LAK on r²SCAN geometries run on amorphous oxide of Ga and Zn in the atomic ratio 1:2, Zn atom (bonded to 5 O at 1.95 to 2.27 Å), quenched structure 3, no defects (remark: such values missed their lab check; a learned potential made the glass) finished: ⁶⁷Zn quadrupole coupling constant (C_Q) = 21.6 MHz
HSE06 run on monoclinic arsenic triselenide (space group #14), Pt(i) (remark: a lower state may be missing; this method missed its lab check) finished: highest stable defect charge state = 2 e, lowest value of q among the stable charge states = -2 e
B3LYP-D4/C-PCM run on aqueous cleavage of the Ge-O bond of Ge(GeH3)3-OH (a cluster model of germanium) by acid hydrolysis with H3O⁺, 3 extra explicit H2O, [etchant] = 1 M, associative pathway (remark: this method missed its lab check; the vibrations don't confirm a saddle) finished: Gibbs free energy increase at 25 °C between the two points that define the ωB97M-V barrier = 30.2 kJ mol⁻¹
B3LYP-D4/C-PCM run on the second intermediate in the aqueous cleavage of the Si-As bond of Si(OH)3-AsH2 (a cluster model of arsenic-doped silicon) by HF2⁻, 3 further explicit waters, etchant at 1 mol/L, associative path; at this point: with the bond broken and a new group on the center finished: angle between the newly formed bond and the leaving-group bond = 98 deg